{"compound": "an intermediate of the gas-phase ligand exchange TaBr5 + AlI3 → TaBr4I + AlBrI2", "system": "singlet, with both the old and the new bonds", "method": "ωB97X-D3(BJ)", "Al–Br separation for the bond created by the reaction [angstrom]": 2.38, "Mayer bond order of the Al–Br bond formed in the reaction": 0.74}
{"compound": "pristine W(110) surface", "system": "reaction SiMe3(NMe2) → SiMe3* + NMe2* (dissociative adsorption), lateral cell area of 1.13 nm²", "method": "rev-vdW-DF2//r2SCAN+rVV10", "remark": "not checked against measurements", "adsorption energy before reaction (negative if bound) [eV]": -1.11, "reaction energy with the separated reactants as the zero of energy, to the product [eV]": -2.18}
{"compound": "amorphous InGaZnO4 (a-InGaZnO4)", "system": "O atom (of a hydroxyl; neighbours Ga at 1.96 Å (which has 5 O), Zn at 2.12 Å (4 O), In at 2.40 Å (5 O); H at 0.996 Å; 1.0 Å from the defect) at interstitial H (charge +1; as a hydroxyl; nearest metals Ga at 2.5 Å, Zn at 2.6 Å, Zn at 2.7 Å, In at 2.7 Å and Zn at 3.1 Å)", "method": "LAK with a full core hole on r2SCAN geometries", "remark": "such values missed their lab check; a learned potential made the glass", "defect-induced shift of the same atom's O K-edge onset [eV]": 2.25, "O K-edge XANES centroid shift (same atom, with defect minus without) [eV]": 0.77}
{"compound": "aqueous cleavage of the Si-O bond of Si(CH=CH2)(OH)2-OSiH3 (a cluster model of a low-k film or a silane's monolayer) by water (helped by H3PO4)", "system": "associative pathway, 3 additional explicit waters, etchant concentration 1 mol/L", "method": "r2SCAN-D4/SMD//B3LYP-D4", "remark": "this method missed its lab check", "activation free energy at 25 °C (largest rise from the reactants or any earlier minimum) [kJ/mol]": 72.7, "lg(k/s⁻¹) per bond from Eyring theory at 25 °C and c(etchant) = 1 mol/L": 0.0}
{"compound": "decomposition of adsorbed TaBr5 to adsorbed TaBr4 and adsorbed Br on the nitrogen-terminated (10-11) face of ε-TaN", "method": "r2SCAN+rVV10//rev-vdW-DF2", "remark": "the same calculation in rev-vdW-DF2 missed its lab check; it probably has a faster way to split; a reactant or product has no intact minimum", "apparent activation barrier, referenced to the gas-phase reactant [eV]": -4.88}
{"compound": "gaseous GaMe2(OPh)", "system": "name: dimethyl(phenoxo)gallium", "method": "ωB97X-D3(BJ)", "zero point energy (ZPE) [eV]": 4.560}
{"compound": "gas-phase ion-pair formation e⁻ + SiH3(iPr) → SiH2(iPr)⁺ + H⁻ + e⁻", "method": "ωB97M-V//ωB97X-D3(BJ)", "remark": "not checked against measurements", "thermodynamic threshold energy at 0 K [eV]": 10.01}
{"compound": "ordered Hf0.5Zr0.5O2", "space_group": "Pc, No. 7", "system": "C replacing O complexed with C replacing O, polar orthorhombic phase, Hf and Zr in alternate (001) planes, charge +2, on the O site with 2 Hf at 2.04 to 2.13 Å and 1 Zr at 2.17 Å and the O site with 2 Hf at 2.04 to 2.14 Å and 1 Zr at 2.17 Å, atom: C with 1 C at 1.25 Å, 2 Hf at 2.31 to 2.39 Å and 1 Zr at 2.60 Å, part of the defect", "method": "PBEsol ΔSCF on r2SCAN geometries", "remark": "such values missed their lab check", "C 1s XPS chemical shift vs. C on the O site (q = -2) [eV]": 4.26}
{"compound": "Ru", "space_group": "P63/mmc, No. 194", "system": "free-standing [2-1-10] NW (diameter 0.62 nm), periodic cell containing 6 atoms", "method": "RPBE on rescaled r2SCAN geometries", "remark": "functionals differ widely on its moments", "maximum magnetic moment per atomic site [μB]": 0.34, "minimum local magnetic moment (negative if antiparallel to the largest) [μB]": -0.08, "sum of local magnetic moments per 6-atom cell [μB]": 1.39}
{"compound": "stepped Ir(211) with one Ir atom at a depth of 4.6 Å replaced by Ga", "method": "rev-vdW-DF2", "perpendicular height of gallium measured from the outermost atoms of the clean surface [angstrom]": -4.60, "off-center displacement of Ga [angstrom]": 0.01, "minimum Ga–Ir interatomic distance [angstrom]": 2.71, "partial charge on Ga from Bader analysis [e]": 0.81, "maximum atomic displacement d_max in the host [angstrom]": 0.03}
{"compound": "a 3-atom Rh cluster on α-cristobalite SiO2(101) with 4.9 single silanols per nm²", "system": "lowest form found, unreacted with the surface", "method": "GGA-PBEsol", "remark": "the same calculation in r2SCAN+rVV10 missed its lab check; may include a change of the surface itself; rests on an intact structure that is metastable against reacting with the surface", "energy gain per atom on clustering of isolated adatoms (positive if clustering is favourable) [eV]": 1.29}
{"compound": "clean GaAs(110)", "system": "surface As atom (bonded to 3 Ga, and to Si of the adsorbate; 0.2 Å below the adsorbate-free surface's top heavy atom) beside the adsorbed product of the step SiMe3(NMe2) → SiMe3* + NMe2*, adsorption density 0.74 nm⁻²", "method": "r2SCAN on r2SCAN+rVV10 geometries", "remark": "the product may have lower forms", "ground-state q_Bader(As) [e]": -0.95, "final-state partial charge on As from Bader analysis, including the charge of the core hole [e]": -0.94}
{"compound": "clean TiN(100)", "system": "MoO2Cl2 adsorbed on a full inhibitor layer of hexanethiol (bound by HexSH → C6H13S* + ½ H2; 5.6 per nm²), less one molecule per cell,, slab cell with a surface area of 1.78 nm²", "method": "rev-vdW-DF2//r2SCAN+rVV10", "remark": "not checked against measurements", "adsorption energy for molecular (undissociated) adsorption, negative if favorable [eV]": -2.68}
{"compound": "gaseous Ta(NH2)", "system": "name: amidotantalum", "method": "r2SCAN-D4//ωB97X-D3(BJ)", "electronic energy of the quintet relative to the triplet [eV]": 0.17}
{"compound": "V_O in a stack of (001) m-HfO2 between (001) TaN electrodes", "system": "N = 7.5×10¹³ cm⁻², 2.0 Å from the electrode's outermost plane at interface 1, site with 2 Hf and 1 Ta bonds", "method": "HSE", "remark": "one site in one model; the defect moves or rebonds away from this site; not checked against measurements", "E_form (E_F = electrode Fermi level, μ referenced to molecular O2) [eV]": 4.77, "oxygen scavenging energy of this site, with the O ending as an interstitial in the electrode interior (negative = favorable) [eV]": 2.70, "energy change on transferring O from this site to a pre-existing N vacancy in the gate metal (negative if favorable) [eV]": 2.29, "energy change on moving this site's O atom to the closer interface (negative if energetically favorable) [eV]": -1.36}
{"compound": "single Mo adatom on Co(0001) with both in-plane lattice constants reduced by 3%", "method": "transition-state theory on r2SCAN+rVV10 with RPBE's prefactor", "remark": "not checked against measurements", "site-to-site jump frequency per path along the easiest direction at 25 °C [s⁻¹]": 4.4e+09, "site-to-site jump frequency per path along the easiest direction at 100 °C [s⁻¹]": 1.6e+10, "site-to-site jump frequency per path along the easiest direction at 250 °C [s⁻¹]": 7.4e+10}